Compound & Space group & System & Functional & Result \\
\hline
InGaZnO$_{4}$ (indium gallium zinc oxide) & P2/m & interstitial N atom (N$_{\mathrm{i}}$), Ga and Zn ordered in rows, charge +2, spin 1/2, about Cs symmetry, nucleus: In with 6 O at 2.09 to 2.43 Å and 1 N at 2.20 Å, 2.2 Å from the atom with the most spin & HSE & NQCC of ¹¹⁵In -152 MHz; nuclear quadrupole coupling asymmetry η 0.76; net unpaired spin inside the atomic Voronoi polyhedron -0.003 electrons; integrated s spin density inside the atomic PAW sphere -0.003 electrons; p-orbital spin population in the atom's PAW sphere -0.005 electrons \\
bixbyite In2O3 & Ia-3 & Ga on In's site, charge +1, spin 1/2, on the In site with 6 O at a mean 2.18 Å, about C1 symmetry, nucleus: In with 6 O at 2.11 to 2.34 Å, 2.34 Å from the atom with the most spin & DD-PBE0 on HSE06 geometries & NQCC of ¹¹⁵In 201 MHz; net unpaired spin inside the atomic Voronoi polyhedron -0.005 electrons \\